Simulation summary

| formula | case | theory | remark | local magnetic moment of the ejected fragment (atomic spheres) at 247.3 fs [μB] | local magnetic moment of the ejected fragment (atomic spheres) at 414.84 fs [μB] | local magnetic moment of the ejected fragment (atomic spheres) at 575.34 fs [μB] |
|---|---|---|---|---|---|---|
| hydroxylated monoclinic HfO2(001), with 7.6 bridging OH per nm², then modified (OH replaced by Cl: 5.7 per nm²) | recoil ejection of HfCl from the surface, single trajectory, E_recoil = 13.77 eV, HfCl with its bridging ligands kicked collectively along the outward normal, 4 Hf–O + 1 Hf–Cl + 1 Cl–Hf bonds to the surface, Hf depth 2.52 Å below the top atom, cell area 1.06 nm², 0 K, leaving fragment = kicked atoms + ligands still attached − any lost | r2SCAN molecular dynamics | may be off, as the trajectory didn't conserve energy well | 0.00 | 0.00 | 0.00 |